Relaxed structures from a DFT study of these cases:
- a 2-atom In cluster on 4H-SiC(0001), with one H on each top Si atom
- a single In adatom on 4H-SiC(0001), with one H on each top Si atom
- a 3-atom In cluster on 4H-SiC(0001), with one H on each top Si atom
- a 4-atom In cluster on 4H-SiC(0001), with one H on each top Si atom

They can include metastable forms and reference structures, such as a clean host or a free molecule. Learned potentials proposed many of the starting structures, and made any amorphous part.

A slab (C48H24In3Si48, net moment 1.3 μB), relaxed in r2SCAN+rVV10 with the first 36 atoms held:
123
Lattice="10.6518 0 0 -5.3259 9.2248 0 0 0 29.3" pbc="T T F"
H 0 0 2
H 5.326 0 2
H 2.663 1.537 2
H 7.989 1.537 2
H 0 3.075 2
H 5.326 3.075 2
H -2.663 4.612 2
H 2.663 4.612 2
H 0 6.15 2
H 5.326 6.15 2
H -2.663 7.687 2
H 2.663 7.687 2
C 0 0 3.098
C 5.326 0 3.098
C 2.663 1.537 3.098
C 7.989 1.537 3.098
C 0 3.075 3.098
C 5.326 3.075 3.098
C -2.663 4.612 3.098
C 2.663 4.612 3.098
C 0 6.15 3.098
C 5.326 6.15 3.098
C -2.663 7.687 3.098
C 2.663 7.687 3.098
Si 3.551 0 3.729
Si 8.876 0 3.729
Si 0.888 1.537 3.729
Si 6.214 1.537 3.729
Si -1.775 3.075 3.729
Si 3.551 3.075 3.729
Si 0.888 4.612 3.729
Si 6.214 4.612 3.729
Si -1.775 6.15 3.729
Si 3.551 6.15 3.729
Si -4.438 7.687 3.729
Si 0.888 7.687 3.729
C 3.551 0 5.617
C 8.877 0 5.617
C 0.888 1.538 5.618
C 6.215 1.537 5.617
C -1.775 3.075 5.617
C 3.551 3.075 5.617
C 0.887 4.612 5.617
C 6.215 4.612 5.617
C 3.552 6.149 5.617
C -1.775 6.151 5.617
C -4.437 7.688 5.617
C 0.888 7.687 5.617
Si 0.001 0 6.245
Si 5.326 0 6.243
Si 2.664 1.537 6.244
Si 7.99 1.538 6.242
Si 0 3.076 6.245
Si 5.327 3.074 6.242
Si -2.661 4.613 6.245
Si 2.663 4.612 6.242
Si 0 6.149 6.245
Si 5.327 6.151 6.243
Si -2.663 7.688 6.245
Si 2.664 7.687 6.243
C 0.001 0.001 8.13
C 2.663 1.537 8.13
C 7.99 1.537 8.128
C 0 3.075 8.132
C 5.327 3.074 8.127
C -2.662 4.614 8.13
C 2.663 4.612 8.128
C 0 6.15 8.13
C 5.328 6.151 8.127
C -2.662 7.688 8.132
C 2.664 7.687 8.127
C 0.001 9.224 8.128
Si 1.775 0 8.764
Si -0.885 1.537 8.762
Si 4.438 1.536 8.754
Si 1.775 3.073 8.76
Si 7.104 3.077 8.753
Si -0.887 4.614 8.763
Si 4.44 4.614 8.751
Si -3.55 6.15 8.764
Si 1.774 6.151 8.757
Si -0.887 7.686 8.763
Si 4.439 7.689 8.758
Si 1.777 9.223 8.756
C 4.441 4.614 10.649
C 1.775 0.001 10.66
C -0.887 1.538 10.662
C 4.439 1.535 10.653
C 1.776 3.073 10.659
C 7.104 3.076 10.651
C -0.887 4.614 10.66
C 7.1 6.15 10.662
C 1.777 6.15 10.653
C -0.887 7.687 10.661
C 4.439 7.687 10.652
C 1.777 9.222 10.652
Si 5.327 3.073 11.233
Si 2.665 4.612 11.245
Si 2.664 1.536 11.277
Si 7.986 1.535 11.255
Si 0 3.077 11.276
Si -2.662 4.614 11.277
Si 0.003 6.15 11.276
Si 5.324 6.153 11.27
Si -2.664 7.688 11.278
Si 2.667 7.684 11.269
Si 0.004 9.223 11.259
Si 5.325 9.222 11.276
H 5.349 3.061 12.743
H 5.348 0.01 12.765
H 2.678 1.542 12.77
H 7.963 1.529 12.762
H 0.006 3.08 12.768
H 2.685 4.603 12.754
H 7.983 4.6 12.768
H 0.015 6.148 12.769
H 5.299 6.135 12.767
H -2.664 7.688 12.769
H 2.667 7.676 12.764
H 5.322 9.22 12.767
In 6.844 0.568 14.929
In 4.979 2.959 14.945
In 3.132 5.354 15.027

A slab (C48H24In3Si48, net moment 3 μB), relaxed in r2SCAN+rVV10 with the first 36 atoms held:
123
Lattice="10.6518 0 0 -5.3259 9.2248 0 0 0 29.3" pbc="T T F"
H 0 0 2
H 5.326 0 2
H 2.663 1.537 2
H 7.989 1.537 2
H 0 3.075 2
H 5.326 3.075 2
H -2.663 4.612 2
H 2.663 4.612 2
H 0 6.15 2
H 5.326 6.15 2
H -2.663 7.687 2
H 2.663 7.687 2
C 0 0 3.098
C 5.326 0 3.098
C 2.663 1.537 3.098
C 7.989 1.537 3.098
C 0 3.075 3.098
C 5.326 3.075 3.098
C -2.663 4.612 3.098
C 2.663 4.612 3.098
C 0 6.15 3.098
C 5.326 6.15 3.098
C -2.663 7.687 3.098
C 2.663 7.687 3.098
Si 3.551 0 3.729
Si 8.876 0 3.729
Si 0.888 1.537 3.729
Si 6.214 1.537 3.729
Si -1.775 3.075 3.729
Si 3.551 3.075 3.729
Si 0.888 4.612 3.729
Si 6.214 4.612 3.729
Si -1.775 6.15 3.729
Si 3.551 6.15 3.729
Si -4.438 7.687 3.729
Si 0.888 7.687 3.729
C 3.55 -0.001 5.617
C 8.876 -0.001 5.616
C 0.887 1.537 5.617
C 6.214 1.537 5.617
C -1.775 3.074 5.617
C 3.551 3.074 5.617
C 0.888 4.612 5.617
C 6.214 4.612 5.617
C -1.775 6.149 5.616
C 3.551 6.149 5.617
C -4.438 7.687 5.617
C 0.888 7.686 5.616
Si 2.662 1.536 6.244
Si 7.989 1.536 6.245
Si 0 3.074 6.245
Si 5.326 3.074 6.245
Si -2.663 4.611 6.245
Si 2.662 4.611 6.245
Si 0 6.148 6.245
Si 5.326 6.149 6.245
Si -2.663 7.686 6.245
Si 2.663 7.686 6.245
Si 0 9.223 6.244
Si 5.325 9.223 6.245
C 2.661 1.536 8.127
C 7.988 1.536 8.127
C -0.001 3.073 8.129
C 5.326 3.073 8.128
C 2.662 4.61 8.128
C 7.988 4.611 8.128
C -0.001 6.148 8.127
C 5.325 6.148 8.128
C -2.664 7.685 8.128
C 2.663 7.685 8.127
C -0.001 9.222 8.127
C 5.325 9.223 8.128
Si 4.437 1.535 8.759
Si 9.763 1.535 8.764
Si 1.774 3.072 8.764
Si 7.101 3.072 8.763
Si -0.889 4.61 8.763
Si 4.437 4.61 8.763
Si 1.774 6.147 8.762
Si 7.1 6.146 8.763
Si -0.889 7.684 8.762
Si 4.437 7.684 8.764
Si -3.553 9.222 8.761
Si 1.775 9.222 8.761
C 4.438 1.537 10.651
C 9.763 1.535 10.655
C 1.775 3.072 10.658
C 7.101 3.073 10.654
C -0.888 4.611 10.654
C 4.438 4.61 10.654
C 1.774 6.148 10.653
C 7.1 6.147 10.655
C -0.889 7.685 10.654
C 4.437 7.685 10.656
C -3.552 9.222 10.653
C 1.776 9.223 10.652
Si 5.327 0 11.259
Si 2.664 1.534 11.264
Si 7.988 1.536 11.274
Si -0.002 3.074 11.273
Si 5.327 3.074 11.268
Si -2.663 4.611 11.273
Si 2.663 4.613 11.272
Si 0 6.148 11.272
Si 5.326 6.147 11.273
Si -2.664 7.685 11.269
Si 2.661 7.685 11.271
Si 5.326 9.224 11.272
H 0.005 0 12.763
H 5.327 0.008 12.756
H 2.673 1.527 12.762
H 7.982 1.533 12.764
H -0.008 3.074 12.763
H 5.324 3.067 12.762
H 2.665 4.615 12.763
H 7.988 4.611 12.763
H 5.325 6.143 12.764
H 0.001 6.152 12.763
H -2.661 7.692 12.763
H 2.657 7.686 12.762
In -0.75 8.472 15.339
In 3.546 2.61 15.381
In 5.728 1.424 16.871

A slab (C48H24In3Si48, net moment 3 μB), relaxed in r2SCAN+rVV10 with the first 36 atoms held:
123
Lattice="10.6518 0 0 -5.3259 9.2248 0 0 0 29.3" pbc="T T F"
H 0 0 2
H 5.326 0 2
H 2.663 1.537 2
H 7.989 1.537 2
H 0 3.075 2
H 5.326 3.075 2
H -2.663 4.612 2
H 2.663 4.612 2
H 0 6.15 2
H 5.326 6.15 2
H -2.663 7.687 2
H 2.663 7.687 2
C 0 0 3.098
C 5.326 0 3.098
C 2.663 1.537 3.098
C 7.989 1.537 3.098
C 0 3.075 3.098
C 5.326 3.075 3.098
C -2.663 4.612 3.098
C 2.663 4.612 3.098
C 0 6.15 3.098
C 5.326 6.15 3.098
C -2.663 7.687 3.098
C 2.663 7.687 3.098
Si 3.551 0 3.729
Si 8.876 0 3.729
Si 0.888 1.537 3.729
Si 6.214 1.537 3.729
Si -1.775 3.075 3.729
Si 3.551 3.075 3.729
Si 0.888 4.612 3.729
Si 6.214 4.612 3.729
Si -1.775 6.15 3.729
Si 3.551 6.15 3.729
Si -4.438 7.687 3.729
Si 0.888 7.687 3.729
C 3.551 0 5.617
C 8.877 0 5.617
C 0.888 1.537 5.617
C 6.214 1.537 5.617
C -1.775 3.075 5.617
C 3.551 3.075 5.617
C 0.888 4.612 5.617
C 6.214 4.612 5.617
C -1.775 6.149 5.617
C 3.551 6.15 5.617
C -4.438 7.687 5.617
C 0.888 7.687 5.617
Si 0 0 6.244
Si 5.327 0 6.246
Si 2.664 1.538 6.245
Si 7.989 1.537 6.245
Si 0.001 3.075 6.245
Si 5.326 3.075 6.245
Si -2.662 4.612 6.246
Si 2.664 4.613 6.245
Si 0.001 6.15 6.246
Si 5.327 6.15 6.245
Si -2.662 7.687 6.245
Si 2.663 7.687 6.245
C 0.001 0 8.128
C 5.327 0 8.129
C 2.664 1.538 8.128
C 7.989 1.537 8.129
C 0.001 3.075 8.128
C 5.327 3.075 8.129
C -2.662 4.612 8.129
C 2.663 4.613 8.129
C 0.001 6.15 8.129
C 5.327 6.15 8.129
C -2.662 7.687 8.128
C 2.663 7.687 8.129
Si 1.776 0.001 8.76
Si 7.102 0 8.765
Si -0.887 1.538 8.763
Si 4.44 1.538 8.764
Si 1.776 3.076 8.764
Si 7.102 3.074 8.764
Si -0.887 4.612 8.764
Si 4.439 4.612 8.764
Si -3.55 6.15 8.763
Si 1.776 6.15 8.765
Si -0.886 7.687 8.764
Si 4.438 7.687 8.761
C 1.777 0.002 10.651
C 7.102 0 10.657
C -0.886 1.538 10.655
C 4.439 1.538 10.655
C 1.776 3.076 10.656
C 7.103 3.074 10.656
C -0.886 4.613 10.655
C 4.439 4.613 10.656
C -3.549 6.15 10.656
C 1.775 6.15 10.657
C -0.887 7.687 10.657
C 4.439 7.686 10.652
Si 5.327 0.001 11.274
Si 2.664 1.539 11.272
Si 7.991 1.537 11.275
Si 0.001 3.075 11.275
Si 5.327 3.075 11.273
Si -2.661 4.611 11.272
Si 2.663 4.613 11.276
Si 0 6.149 11.277
Si 5.326 6.15 11.27
Si -2.663 7.69 11.266
Si 2.664 7.687 11.274
Si -5.325 9.223 11.262
H 5.324 0 12.764
H 2.661 1.533 12.763
H 7.999 1.537 12.766
H -0.001 3.074 12.765
H 5.329 3.076 12.764
H -2.661 4.611 12.763
H 2.665 4.611 12.766
H -0.006 6.15 12.767
H 5.329 6.154 12.764
H -2.67 7.696 12.764
H 2.668 7.688 12.764
H -5.317 9.213 12.758
In 0.799 0.7 15.386
In -3.562 6.55 15.36
In 5.078 7.787 17.047

A slab (C48H24In3Si48, net moment 3 μB), relaxed in PBEsol with the first 36 atoms held:
123
Lattice="10.6518 0 0 -5.3259 9.2248 0 0 0 29.3" pbc="T T F"
H 0 0 2
H 5.326 0 2
H 2.663 1.537 2
H 7.989 1.537 2
H 0 3.075 2
H 5.326 3.075 2
H -2.663 4.612 2
H 2.663 4.612 2
H 0 6.15 2
H 5.326 6.15 2
H -2.663 7.687 2
H 2.663 7.687 2
C 0 0 3.098
C 5.326 0 3.098
C 2.663 1.537 3.098
C 7.989 1.537 3.098
C 0 3.075 3.098
C 5.326 3.075 3.098
C -2.663 4.612 3.098
C 2.663 4.612 3.098
C 0 6.15 3.098
C 5.326 6.15 3.098
C -2.663 7.687 3.098
C 2.663 7.687 3.098
Si 3.551 0 3.729
Si 8.876 0 3.729
Si 0.888 1.537 3.729
Si 6.214 1.537 3.729
Si -1.775 3.075 3.729
Si 3.551 3.075 3.729
Si 0.888 4.612 3.729
Si 6.214 4.612 3.729
Si -1.775 6.15 3.729
Si 3.551 6.15 3.729
Si -4.438 7.687 3.729
Si 0.888 7.687 3.729
C 3.551 0 5.617
C 8.877 0 5.617
C 0.888 1.537 5.617
C 6.214 1.537 5.617
C -1.775 3.075 5.617
C 3.551 3.075 5.617
C 0.888 4.612 5.617
C 6.214 4.612 5.617
C -1.775 6.15 5.617
C 3.551 6.15 5.617
C -4.438 7.688 5.617
C 0.888 7.687 5.617
Si 0 0 6.247
Si 5.326 0 6.247
Si 2.663 1.538 6.247
Si 7.989 1.537 6.247
Si 0 3.075 6.247
Si 5.326 3.075 6.246
Si -2.662 4.613 6.247
Si 2.664 4.612 6.247
Si 0 6.15 6.247
Si 5.326 6.15 6.246
Si -2.663 7.688 6.247
Si 2.663 7.687 6.247
C 0.001 0 8.132
C 5.327 -0.001 8.132
C 2.663 1.537 8.132
C 7.99 1.537 8.132
C 0 3.075 8.132
C 5.326 3.074 8.131
C -2.662 4.613 8.132
C 2.663 4.613 8.132
C 0 6.15 8.132
C 5.326 6.15 8.131
C -2.662 7.688 8.132
C 2.663 7.688 8.132
Si 1.776 0 8.768
Si 7.102 0 8.768
Si -0.887 1.538 8.768
Si 4.438 1.537 8.765
Si 1.776 3.075 8.766
Si 7.102 3.075 8.764
Si -0.887 4.612 8.768
Si 4.44 4.612 8.765
Si -3.55 6.15 8.766
Si 1.776 6.15 8.767
Si -0.887 7.687 8.768
Si 4.439 7.688 8.767
C 1.775 -0.001 10.662
C 7.101 0 10.662
C -0.886 1.538 10.662
C 4.437 1.534 10.659
C 1.776 3.075 10.66
C 7.103 3.074 10.658
C -0.885 4.612 10.662
C 4.441 4.612 10.659
C -3.55 6.152 10.66
C 1.775 6.152 10.661
C -0.887 7.687 10.66
C 4.438 7.689 10.659
Si 0 -0.001 11.28
Si 2.663 1.537 11.278
Si 7.99 1.538 11.279
Si 0.001 3.075 11.28
Si 5.326 3.071 11.268
Si -2.663 4.613 11.271
Si 2.665 4.613 11.271
Si 0.001 6.15 11.279
Si 5.326 6.152 11.279
Si -2.662 7.687 11.28
Si 2.664 7.688 11.28
Si 0.001 9.223 11.278
H 5.325 0.001 12.781
H 2.67 1.552 12.786
H 7.982 1.553 12.787
H 0.005 3.076 12.784
H 5.329 3.07 12.784
H 2.674 4.605 12.787
H 7.978 4.603 12.786
H 5.326 6.145 12.791
H 0.001 6.151 12.783
H -2.663 7.685 12.784
H 2.667 7.686 12.784
H 5.325 9.222 12.783
In 6.825 3.7 15.145
In 3.309 3.774 15.254
In 5.135 5.903 15.968

A slab (C48H24In3Si48, net moment 3 μB), relaxed in rev-vdW-DF2 with the first 36 atoms held:
123
Lattice="10.6518 0 0 -5.3259 9.2248 0 0 0 29.3" pbc="T T F"
H 0 0 2
H 5.326 0 2
H 2.663 1.537 2
H 7.989 1.537 2
H 0 3.075 2
H 5.326 3.075 2
H -2.663 4.612 2
H 2.663 4.612 2
H 0 6.15 2
H 5.326 6.15 2
H -2.663 7.687 2
H 2.663 7.687 2
C 0 0 3.098
C 5.326 0 3.098
C 2.663 1.537 3.098
C 7.989 1.537 3.098
C 0 3.075 3.098
C 5.326 3.075 3.098
C -2.663 4.612 3.098
C 2.663 4.612 3.098
C 0 6.15 3.098
C 5.326 6.15 3.098
C -2.663 7.687 3.098
C 2.663 7.687 3.098
Si 3.551 0 3.729
Si 8.876 0 3.729
Si 0.888 1.537 3.729
Si 6.214 1.537 3.729
Si -1.775 3.075 3.729
Si 3.551 3.075 3.729
Si 0.888 4.612 3.729
Si 6.214 4.612 3.729
Si -1.775 6.15 3.729
Si 3.551 6.15 3.729
Si -4.438 7.687 3.729
Si 0.888 7.687 3.729
C 3.551 0 5.624
C 8.877 0 5.624
C 0.888 1.538 5.624
C 6.214 1.537 5.624
C -1.775 3.075 5.624
C 3.551 3.075 5.624
C 0.888 4.612 5.624
C 6.214 4.612 5.624
C 3.551 6.15 5.624
C -1.775 6.15 5.624
C -4.438 7.688 5.624
C 0.888 7.687 5.624
Si 0 0 6.259
Si 5.326 0 6.259
Si 2.663 1.538 6.259
Si 7.99 1.537 6.26
Si 0 3.075 6.259
Si 5.327 3.075 6.259
Si -2.662 4.612 6.259
Si 2.663 4.612 6.259
Si 0 6.15 6.259
Si 5.327 6.15 6.259
Si -2.662 7.688 6.26
Si 2.663 7.687 6.259
C 0.001 0 8.15
C 5.327 0 8.15
C 2.663 1.537 8.15
C 5.327 3.075 8.149
C -2.662 4.612 8.15
C 2.664 4.612 8.15
C 5.326 6.151 8.149
C -2.663 7.688 8.15
C 2.663 7.688 8.149
C 7.99 1.537 8.15
C 0 3.075 8.15
C 0 6.15 8.15
Si 1.776 0 8.79
Si 7.102 0 8.79
Si -0.887 1.537 8.791
Si 4.439 1.537 8.788
Si 1.776 3.075 8.789
Si 7.102 3.075 8.789
Si -0.887 4.612 8.79
Si 4.439 4.613 8.788
Si -3.55 6.15 8.789
Si 1.776 6.151 8.789
Si -0.887 7.687 8.79
Si 4.438 7.688 8.789
C 1.775 0 10.69
C 7.101 0 10.69
C -0.887 1.537 10.691
C 4.438 1.536 10.687
C 1.775 3.074 10.69
C 7.102 3.075 10.689
C -0.886 4.612 10.689
C 4.44 4.612 10.687
C -3.55 6.151 10.687
C 1.775 6.151 10.688
C -0.887 7.687 10.691
C 4.438 7.688 10.688
Si 0 -0.001 11.315
Si 5.326 0 11.313
Si 2.664 1.537 11.312
Si 7.99 1.537 11.314
Si 0 3.075 11.315
Si 5.326 3.073 11.307
Si -2.663 4.614 11.308
Si 2.664 4.613 11.307
Si 0.001 6.15 11.314
Si 5.326 6.151 11.313
Si -2.663 7.687 11.316
Si 2.664 7.688 11.315
H 5.325 0.006 12.815
H 2.668 1.541 12.815
H 7.987 1.541 12.816
H 0.001 3.077 12.816
H 5.323 3.067 12.812
H -2.664 4.615 12.812
H 2.665 4.615 12.812
H 0.002 6.147 12.815
H 5.327 6.15 12.814
H -2.665 7.684 12.816
H 2.665 7.685 12.816
H 5.326 9.222 12.816
In 6.893 3.682 15.555
In 3.228 3.785 15.614
In 5.132 6.001 16.067

A slab (C48H24In3Si48, net moment 3 μB), relaxed in PBEsol with the first 36 atoms held:
123
Lattice="10.6518 0 0 -5.3259 9.2248 0 0 0 29.3" pbc="T T F"
H 0 0 2
H 5.326 0 2
H 2.663 1.537 2
H 7.989 1.537 2
H 0 3.075 2
H 5.326 3.075 2
H -2.663 4.612 2
H 2.663 4.612 2
H 0 6.15 2
H 5.326 6.15 2
H -2.663 7.687 2
H 2.663 7.687 2
C 0 0 3.098
C 5.326 0 3.098
C 2.663 1.537 3.098
C 7.989 1.537 3.098
C 0 3.075 3.098
C 5.326 3.075 3.098
C -2.663 4.612 3.098
C 2.663 4.612 3.098
C 0 6.15 3.098
C 5.326 6.15 3.098
C -2.663 7.687 3.098
C 2.663 7.687 3.098
Si 3.551 0 3.729
Si 8.876 0 3.729
Si 0.888 1.537 3.729
Si 6.214 1.537 3.729
Si -1.775 3.075 3.729
Si 3.551 3.075 3.729
Si 0.888 4.612 3.729
Si 6.214 4.612 3.729
Si -1.775 6.15 3.729
Si 3.551 6.15 3.729
Si -4.438 7.687 3.729
Si 0.888 7.687 3.729
C 3.55 0 5.617
C 8.877 0 5.618
C 0.887 1.537 5.618
C 6.214 1.538 5.617
C -1.775 3.075 5.618
C 3.551 3.075 5.618
C 0.888 4.612 5.618
C 6.214 4.612 5.618
C 3.551 6.149 5.618
C -1.775 6.15 5.617
C -4.438 7.687 5.618
C 0.888 7.687 5.617
Si 0 0 6.247
Si 5.326 0 6.246
Si 2.663 1.538 6.246
Si 7.989 1.538 6.246
Si 0 3.075 6.247
Si 5.326 3.075 6.247
Si -2.663 4.613 6.246
Si 2.663 4.612 6.247
Si 5.326 6.15 6.248
Si 0 6.15 6.246
Si -2.663 7.688 6.247
Si 2.663 7.687 6.247
C -0.001 0 8.133
C 5.326 0 8.131
C 2.662 1.538 8.132
C 7.989 1.538 8.131
C 0 3.075 8.133
C 5.326 3.076 8.132
C -2.663 4.613 8.132
C 2.663 4.612 8.133
C 0 6.15 8.131
C 5.326 6.151 8.133
C -2.664 7.688 8.132
C 2.663 7.687 8.131
Si 1.775 0 8.767
Si 7.103 0 8.764
Si -0.888 1.538 8.767
Si 4.438 1.538 8.763
Si 1.775 3.075 8.767
Si 7.102 3.075 8.766
Si -0.888 4.613 8.766
Si 4.438 4.613 8.767
Si -3.551 6.15 8.768
Si 1.775 6.15 8.767
Si -0.888 7.687 8.763
Si 4.438 7.687 8.769
C 1.774 0 10.662
C 7.104 0 10.657
C 4.438 1.539 10.658
C 9.763 1.537 10.66
C 1.774 3.075 10.664
C 7.104 3.075 10.659
C -0.889 4.614 10.659
C 4.438 4.613 10.66
C 7.1 6.149 10.661
C 1.774 6.151 10.66
C -0.889 7.687 10.658
C 4.437 7.687 10.663
Si 5.328 0 11.261
Si 10.65 0 11.279
Si 2.663 1.537 11.27
Si 7.989 1.538 11.279
Si -0.003 3.075 11.276
Si 5.328 3.076 11.272
Si -2.663 4.613 11.279
Si 2.663 4.614 11.278
Si -0.001 6.15 11.277
Si 5.325 6.15 11.279
Si -2.664 7.687 11.275
Si 2.661 7.687 11.28
H 0.003 0.002 12.783
H 5.328 0.008 12.776
H 2.675 1.537 12.786
H 7.984 1.536 12.783
H -0.017 3.077 12.779
H 5.329 3.068 12.781
H 2.667 4.608 12.784
H 7.988 4.612 12.782
H 5.324 6.146 12.783
H -0.004 6.16 12.783
H -2.651 7.696 12.784
H 2.649 7.691 12.784
In 3.584 2.638 15.159
In -0.832 8.457 15.194
In 5.637 1.379 16.777

A slab (C48H24In3Si48, net moment 3 μB), relaxed in rev-vdW-DF2 with the first 36 atoms held:
123
Lattice="10.6518 0 0 -5.3259 9.2248 0 0 0 29.3" pbc="T T F"
H 0 0 2
H 5.326 0 2
H 2.663 1.537 2
H 7.989 1.537 2
H 0 3.075 2
H 5.326 3.075 2
H -2.663 4.612 2
H 2.663 4.612 2
H 0 6.15 2
H 5.326 6.15 2
H -2.663 7.687 2
H 2.663 7.687 2
C 0 0 3.098
C 5.326 0 3.098
C 2.663 1.537 3.098
C 7.989 1.537 3.098
C 0 3.075 3.098
C 5.326 3.075 3.098
C -2.663 4.612 3.098
C 2.663 4.612 3.098
C 0 6.15 3.098
C 5.326 6.15 3.098
C -2.663 7.687 3.098
C 2.663 7.687 3.098
Si 3.551 0 3.729
Si 8.876 0 3.729
Si 0.888 1.537 3.729
Si 6.214 1.537 3.729
Si -1.775 3.075 3.729
Si 3.551 3.075 3.729
Si 0.888 4.612 3.729
Si 6.214 4.612 3.729
Si -1.775 6.15 3.729
Si 3.551 6.15 3.729
Si -4.438 7.687 3.729
Si 0.888 7.687 3.729
C 3.551 0 5.625
C 8.877 0 5.624
C 0.888 1.537 5.624
C 6.214 1.537 5.624
C -1.775 3.075 5.624
C 3.551 3.075 5.624
C 0.888 4.612 5.624
C 6.214 4.613 5.624
C -1.775 6.149 5.624
C 3.551 6.15 5.624
C -4.438 7.687 5.625
C 0.888 7.687 5.624
Si 0 0 6.26
Si 5.326 0 6.26
Si 2.663 1.538 6.259
Si 7.989 1.538 6.26
Si 0 3.075 6.26
Si 5.327 3.075 6.259
Si -2.662 4.613 6.259
Si 2.663 4.613 6.259
Si 0 6.15 6.26
Si 5.326 6.15 6.26
Si -2.662 7.688 6.26
Si 2.663 7.688 6.26
C 2.663 1.538 8.15
C 7.99 1.538 8.15
C 5.326 3.076 8.149
C -2.662 4.614 8.15
C 2.663 4.613 8.15
C -2.663 7.688 8.15
C 0.001 0.001 8.151
C 5.326 0 8.15
C 0.001 3.075 8.15
C 0 6.15 8.15
C 5.326 6.151 8.151
C 2.663 7.688 8.15
Si 1.776 0.001 8.791
Si 7.102 0.001 8.79
Si -0.887 1.539 8.791
Si 4.439 1.539 8.789
Si 1.776 3.076 8.791
Si 7.103 3.076 8.789
Si -0.887 4.613 8.791
Si 4.439 4.614 8.79
Si -3.55 6.151 8.79
Si 1.775 6.152 8.79
Si -0.887 7.688 8.791
Si 4.439 7.689 8.792
C 1.776 0 10.69
C 7.103 0.001 10.688
C -0.886 1.538 10.692
C 4.436 1.539 10.688
C 1.776 3.075 10.692
C 7.104 3.077 10.687
C -0.888 4.612 10.69
C 4.438 4.615 10.689
C -3.551 6.15 10.69
C 1.775 6.152 10.689
C -0.888 7.687 10.69
C 4.437 7.69 10.694
Si 0.001 0.001 11.317
Si 5.326 0.002 11.312
Si 2.663 1.537 11.314
Si 7.989 1.538 11.313
Si 0 3.076 11.316
Si 5.328 3.076 11.308
Si -2.663 4.613 11.316
Si 2.662 4.614 11.312
Si 0 6.149 11.316
Si 5.325 6.15 11.314
Si -2.663 7.687 11.315
Si 2.661 7.688 11.318
H 0.002 0.002 12.818
H 5.323 0.01 12.817
H 2.66 1.539 12.819
H 7.988 1.537 12.815
H 0 3.076 12.817
H 5.336 3.074 12.811
H 2.663 4.615 12.815
H 7.987 4.609 12.816
H 0.001 6.147 12.816
H 5.326 6.151 12.816
H -2.662 7.684 12.817
H 2.651 7.69 12.818
In 3.76 3.017 15.534
In -0.697 8.645 15.648
In 6.294 1.762 16.386

A slab (C48H24In4Si48, net moment 2 μB), relaxed in r2SCAN+rVV10 with the first 36 atoms held:
124
Lattice="10.6518 0 0 -5.3259 9.2248 0 0 0 29.3" pbc="T T F"
H 0 0 2
H 5.326 0 2
H 2.663 1.537 2
H 7.989 1.537 2
H 0 3.075 2
H 5.326 3.075 2
H -2.663 4.612 2
H 2.663 4.612 2
H 0 6.15 2
H 5.326 6.15 2
H -2.663 7.687 2
H 2.663 7.687 2
C 0 0 3.098
C 5.326 0 3.098
C 2.663 1.537 3.098
C 7.989 1.537 3.098
C 0 3.075 3.098
C 5.326 3.075 3.098
C -2.663 4.612 3.098
C 2.663 4.612 3.098
C 0 6.15 3.098
C 5.326 6.15 3.098
C -2.663 7.687 3.098
C 2.663 7.687 3.098
Si 3.551 0 3.729
Si 8.876 0 3.729
Si 0.888 1.537 3.729
Si 6.214 1.537 3.729
Si -1.775 3.075 3.729
Si 3.551 3.075 3.729
Si 0.888 4.612 3.729
Si 6.214 4.612 3.729
Si -1.775 6.15 3.729
Si 3.551 6.15 3.729
Si -4.438 7.687 3.729
Si 0.888 7.687 3.729
C 3.551 -0.001 5.616
C 8.876 -0.001 5.617
C 0.888 1.537 5.617
C 6.214 1.537 5.617
C -1.775 3.074 5.617
C 3.551 3.075 5.617
C 0.888 4.612 5.617
C 6.214 4.612 5.617
C -1.775 6.149 5.616
C 3.551 6.149 5.617
C -4.438 7.687 5.617
C 0.888 7.687 5.617
Si 2.663 1.536 6.245
Si 7.989 1.536 6.245
Si 0 3.073 6.245
Si 5.325 3.074 6.245
Si 2.663 4.611 6.246
Si 7.988 4.611 6.245
Si 0 6.148 6.245
Si 5.326 6.148 6.245
Si -2.663 7.686 6.245
Si 2.663 7.686 6.245
Si -0.001 9.224 6.245
Si 5.325 9.224 6.245
C 2.662 1.536 8.128
C 7.989 1.535 8.128
C -0.001 3.072 8.128
C 5.325 3.073 8.129
C 2.663 4.611 8.129
C 7.988 4.61 8.129
C 0 6.147 8.128
C 5.326 6.147 8.129
C -2.664 7.685 8.128
C 2.663 7.685 8.129
C -0.001 9.223 8.128
C 5.325 9.223 8.128
Si 4.437 1.535 8.765
Si 9.763 1.535 8.765
Si 1.774 3.073 8.764
Si 7.1 3.072 8.764
Si -0.889 4.609 8.762
Si 4.438 4.61 8.765
Si 1.775 6.147 8.765
Si 7.1 6.147 8.765
Si -0.889 7.684 8.761
Si 4.439 7.684 8.764
Si -3.552 9.223 8.762
Si 1.774 9.222 8.762
C 4.437 1.535 10.659
C 9.763 1.535 10.659
C 1.774 3.074 10.655
C 7.099 3.071 10.654
C -0.888 4.609 10.653
C 4.439 4.611 10.656
C -3.55 6.148 10.659
C 1.775 6.148 10.66
C -0.888 7.685 10.654
C 4.44 7.685 10.655
C -3.553 9.224 10.652
C 1.775 9.224 10.654
Si 2.659 1.537 11.271
Si 7.987 1.537 11.273
Si 0 3.074 11.275
Si 5.326 3.075 11.277
Si 2.665 4.609 11.278
Si 7.989 4.607 11.271
Si -0.002 6.146 11.264
Si 5.326 6.148 11.278
Si -2.664 7.69 11.266
Si 2.666 7.688 11.269
Si 0.001 9.222 11.261
Si 5.326 9.223 11.274
H 2.657 1.53 12.764
H 7.979 1.532 12.764
H -0.001 3.081 12.766
H 5.327 3.071 12.767
H -2.658 4.602 12.762
H 2.665 4.608 12.768
H -0.013 6.143 12.764
H 5.326 6.15 12.768
H -2.651 7.705 12.763
H 2.666 7.694 12.762
H -5.321 9.22 12.764
H 0.009 9.206 12.762
In 4.454 0.63 15.169
In -2.035 6.413 15.248
In 1.21 6.712 15.197
In -0.496 7.711 17.294
